Within HISS, the V$_{\mathrm{N}}$–Zn$_{\mathrm{Al}}$ center in wurtzite AlN (space group No. 186) (total spin moment of 1 μB in the +1 charge state and 0 μB in the 0 charge state) (remark: this method missed its lab check) is found to have an E(1+/0) - E$_{VBM}$ of 2.02 eV and an E$_{CBM}$ - E(1+/0) of 4.60 eV.
Rh$_{\mathrm{Mg}}$ in Al$_{2}$MgO$_{4}$ spinel (space group No. 227) was studied in r2SCAN with HSE06 band edges (remark: less sure for a partly filled d or f shell; the host's gap may be too narrow), where its E(2+/1+) - E$_{VBM}$ equals 1.60 eV, its E$_{CBM}$ - E(2+/1+) equals 5.58 eV, its E(1+/0) - E$_{VBM}$ equals 2.49 eV, its E$_{CBM}$ - E(1+/0) equals 4.69 eV, its E(0/1-) - E$_{VBM}$ equals 5.48 eV and its E$_{CBM}$ - E(0/1-) equals 1.70 eV.
Si on C's site next to Ti on Si's site in 4H-SiC (space group P63mc) (in its lowest form at each charge) was studied in DD-r2SCAN (remark: not checked against measurements), where its E(0/1-) - E$_{VBM}$ equals 3.08 eV, its pressure coefficient of the (0/-1) charge transition level with respect to the valence band edge equals 9 meV/GPa and its pressure derivative of the (0/-1) level depth below the conduction-band minimum equals -6 meV/GPa.
Within HSE, As on Si's site next to interstitial N in diamond cubic Si (space group Fd-3m) (net spin 1 μB at charge +1 and 0 μB at charge 0) (remark: one charge is never the lowest (negative U)) is found to have an E(1+/0) - E$_{VBM}$ of 0.09 eV and an E$_{CBM}$ - E(1+/0) of 1.05 eV.
Nb on Hf's site next to a vacancy of O in monoclinic HfO2 (space group P21/c) (in its lowest form at each charge) was studied in HSE (remark: not checked against measurements), where its E(1+/0) - E$_{VBM}$ equals 3.88 eV, its pressure coefficient of the (+1/0) charge transition level with respect to the valence band edge equals 7 meV/GPa and its pressure derivative of the (+1/0) level depth below the conduction-band minimum equals -6 meV/GPa.
Co$_{\mathrm{Li}}$ in ferroelectric TaLiO$_{3}$ was studied in G0W0 from r2SCAN + r2SCAN relaxation energies (remark: less sure for a partly filled d or f shell; the host's gap is unsure; not converged with the cell's size; not checked against measurements), where its E(3+/2+) - E$_{VBM}$ equals 1.32 eV.
Within G0W0 from r2SCAN + r2SCAN relaxation energies, W on Be's site in wurtzite BeO (space group P63mc) (remark: spin-orbit coupling matters here, and is left out; less sure for a partly filled d or f shell; the host's gap may be too narrow; not converged with the cell's size; not checked against measurements) is found to have an E(1+/0) - E$_{VBM}$ of 6.66 eV, an E(0/1-) - E$_{VBM}$ of 7.97 eV and an E(1-/2-) - E$_{VBM}$ of 8.74 eV.
Ce$_{\mathrm{Mo}}$ in 3R-MoS$_{2}$ was studied in DD-RSH-CAM (remark: less sure for a partly filled d or f shell; not checked against measurements), where its E(1-/2-) - E$_{VBM}$ equals 0.33 eV and its E$_{CBM}$ - E(1-/2-) equals 1.00 eV.
Within DD-RSH-CAM, Ba on Nb's site in B-Nb2O5 (space group C2/c) is found to have an E(3+/1+) - E$_{VBM}$ of 1.83 eV, an E$_{CBM}$ - E(3+/1+) of 2.99 eV, an E(1+/0) - E$_{VBM}$ of 1.96 eV, an E$_{CBM}$ - E(1+/0) of 2.86 eV, an E(0/1-) - E$_{VBM}$ of 2.43 eV and an E$_{CBM}$ - E(0/1-) of 2.39 eV.
Within r²SCAN, V$_{\mathrm{P}}$ in zinc blende GaP (space group No. 216) (total spin moment of 1 μB in the 0 charge state and 0 μB in the -1 charge state) (remark: one charge is never the lowest (negative U); this method missed its lab check) is found to have an E(0/1-) - E$_{VBM}$ of 0.80 eV and an E$_{CBM}$ - E(0/1-) of 1.05 eV.
Within r²SCAN, the Si$_{\mathrm{Al}}$–N$_{\mathrm{O}}$ center in rhombohedral AlLaO$_{3}$ (ground-state structure at each charge state q) (remark: not checked against measurements) is found to have an E(1+/0) - E$_{VBM}$ of 1.04 eV.
B on Ga's site next to Be on Ga's site in wurtzite GaN (space group P63mc) (net spin 1 μB at charge 0 and 0 μB at charge -1) was studied in HISS (remark: the pair isn't bound at some charges; this method missed its lab check), where its E(0/1-) - E$_{VBM}$ equals 1.44 eV and its E$_{CBM}$ - E(0/1-) equals 2.62 eV.